| compound | symmetry | functional | result |
|---|---|---|---|
| In2PSb | Cm | SevenNet-l3i5 (machine-learned potential) | transverse acoustic velocity v$_T$ in polycrystalline form 2.017 km s⁻¹; Debye characteristic temperature from elastic data 212.9 K |
| In2Al2NP3 | Amm2 | vdW-DF2 | calculated band gap 0.00 eV |